compound; symmetry; functional; result
K2SeS2; Cmc21; r2SCAN+rVV10; "Se–S nearest-neighbor distance 2.24 Å; K–Se nearest-neighbor distance 3.18 Å; K–S nearest-neighbor distance 3.19 Å"
Ca4Mg3H14; P-62m, hexagonal; r²SCAN; "Mg–H nearest-neighbor distance 1.83 Å; Ca–H nearest-neighbor distance 2.29 Å"
CsRbWF6; P-31c, trigonal; r2SCAN+U; "W–F nearest-neighbor distance 1.98 Å; Rb–F nearest-neighbor distance 2.81 Å; Cs–F nearest-neighbor distance 3.01 Å"
V2CS2; P-3m1; r2SCAN+rVV10; "V–C nearest-neighbor distance 2.07 Å; V–S nearest-neighbor distance 2.35 Å"
Ti4GeAs7; Pm, monoclinic; r²SCAN; "Ge–As nearest-neighbor distance 2.53 Å; first-neighbor distance r(As–As) 2.56 Å; Ti–As nearest-neighbor distance 2.61 Å; Ti–Ge nearest-neighbor distance 2.64 Å"
Bi8S3; R-3m, rhombohedral; r2SCAN+rVV10; "Bi–S nearest-neighbor distance 2.81 Å; first-neighbor distance r(Bi–Bi) 3.01 Å"
TaZnGa; Amm2, orthorhombic; r²SCAN; "first-neighbor distance r(Zn–Zn) 2.38 Å; Zn–Ga nearest-neighbor distance 2.41 Å; Ta–Ga nearest-neighbor distance 2.88 Å"
CaYAuZn; P4mm, tetragonal; r²SCAN; "Y–Au nearest-neighbor distance 3.02 Å; Y–Zn nearest-neighbor distance 3.06 Å; Ca–Zn nearest-neighbor distance 3.21 Å"
BaSrNiGe; R3m, rhombohedral; r2SCAN+rVV10; "Ni–Ge nearest-neighbor distance 2.45 Å; Sr–Ge nearest-neighbor distance 3.16 Å; Ba–Ni nearest-neighbor distance 3.26 Å"
LaAg4Ga2; Cmmm, orthorhombic; r²SCAN; "first-neighbor distance r(Ga–Ga) 2.46 Å; Ag–Ga nearest-neighbor distance 2.62 Å; La–Ga nearest-neighbor distance 3.40 Å"
K2NaMoO3F3; P42nm, tetragonal; r²SCAN; "Mo–O nearest-neighbor distance 1.74 Å; Mo–F nearest-neighbor distance 1.98 Å; Na–F nearest-neighbor distance 2.18 Å; K–O nearest-neighbor distance 2.81 Å"
GaSnPo; R-3m, rhombohedral; r2SCAN+rVV10; "Ga–Sn nearest-neighbor distance 2.61 Å; Ga–Po nearest-neighbor distance 2.82 Å"
Ag4CuPd3O8; C2/m, monoclinic; r2SCAN+U; "Pd–O nearest-neighbor distance 1.98 Å; Ag–O nearest-neighbor distance 1.99 Å; Cu–O nearest-neighbor distance 2.01 Å"
YCuSnTeSe2; Cmcm, orthorhombic; r2SCAN+rVV10; "Cu–Se nearest-neighbor distance 2.45 Å; Cu–Te nearest-neighbor distance 2.65 Å; Y–Se nearest-neighbor distance 2.86 Å; Sn–Se nearest-neighbor distance 3.04 Å"
Ba2ScTiS6; R-3m, rhombohedral; r²SCAN; "Ti–S nearest-neighbor distance 2.36 Å; Sc–S nearest-neighbor distance 2.49 Å; Ba–S nearest-neighbor distance 3.38 Å"
ZrVB2; Amm2, orthorhombic; r²SCAN; "first-neighbor distance r(B–B) 1.79 Å; V–B nearest-neighbor distance 2.25 Å; Zr–B nearest-neighbor distance 2.48 Å"